Calculated properties

Task: estimate the r2SCAN with HSE06 band edges result for a Ti₂Cu₃/Ge (110) Schottky contact (remark: this method failed its lab check).
Answer: Schottky barrier Φ_n 0.55 eV and Schottky barrier Φ_p 0.10 eV

Q: What does r2SCAN+rVV10 with HSE06 band edges give for a RuO₂ (101) contact on FeF₂ (101) (remark: this method failed a lab check: a barrier's change between two metals on one substrate)?
A: The Schottky barrier Φ_n is 2.01 eV and the Schottky barrier Φ_p is 1.70 eV.

Q: What does r2SCAN+rVV10 with HSE06 band edges give for a Mo (100) contact on SiO₂ (001) [P4₁2₁2] (remark: this method failed a lab check: a barrier's change between two metals on one substrate)?
A: The Schottky barrier Φ_n is 3.07 eV and the Schottky barrier Φ_p is 4.48 eV.
As measured, Mo on SiO2 (amorphous) has a Schottky barrier for electrons of 3.4 eV (film, 300 K, photoelectric threshold, metal into oxide, internal photoemission).

Task: estimate the r2SCAN with HSE06 band edges result for a Na/Si (111) Schottky contact.
Answer: Schottky barrier Φ_n 0.75 eV and Schottky barrier Φ_p 0.37 eV
In experiments on Na on Si, the Schottky barrier for electrons is 0.43 eV (300 K, n-type).

Q: What does r2SCAN+rVV10 with HSE06 band edges give for Im-3m Fe(110) on C2/c Ta2O5(100) (remark: this method failed a lab check: a barrier's change between two metals on one substrate)?
A: The Schottky barrier Φ_n is 0.95 eV and the Schottky barrier Φ_p is 3.73 eV.

Q: What does r2SCAN+rVV10 with HSE06 band edges give for a Ti₃SiC₂ (0001) contact on cubic GeTe (111) (remark: this method failed a lab check: a barrier's change between two metals on one substrate)?
A: The Schottky barrier Φ_n is -0.02 eV and the Schottky barrier Φ_p is 0.30 eV.

Task: estimate the r2SCAN+rVV10 with HSE06 band edges result for a TiN (001)/LaAlO₃ (10−14) stack.
Answer: Schottky barrier Φ_n 0.80 eV

Q: What does r2SCAN+rVV10 with HSE06 band edges give for a ScRh₃ (110) contact on SnSb₂Te₄ (0001) (remark: this method failed a lab check: a barrier's change between two metals on one substrate)?
A: The Schottky barrier Φ_n is 0.01 eV and the Schottky barrier Φ_p is 0.20 eV.

Q: What does r2SCAN with HSE06 band edges give for an YCu₅/CdTe (001) Schottky contact (remark: this method failed its lab check)?
A: The Schottky barrier Φ_n is 0.22 eV and the Schottky barrier Φ_p is 1.02 eV.

Q: What does r2SCAN+rVV10 with HSE06 band edges give for Pbam Ru5Si3(110) on P63/m Si3N4(10-10) (remark: this method failed a lab check: a barrier's change between two metals on one substrate)?
A: The Schottky barrier Φ_n is 3.56 eV and the Schottky barrier Φ_p is 2.23 eV.

Task: estimate the r2SCAN with HSE06 band edges result for a Sc₅Sn₃/InGaP₂ (110) Schottky contact (remark: this method failed its lab check).
Answer: Schottky barrier Φ_n 0.66 eV and Schottky barrier Φ_p 1.08 eV

Q: What does r2SCAN+rVV10 with HSE06 band edges give for a Sr (0001) contact on Si (111) (remark: this method failed a lab check: a barrier's change between two metals on one substrate)?
A: The Schottky barrier Φ_n is 0.53 eV and the Schottky barrier Φ_p is 0.59 eV.